InNbO3 (R3m) / PBEsol (remark: without LO-TO splitting) / highest phonon wavenumber at q = 0 (without LO–TO splitting): 564 1/cm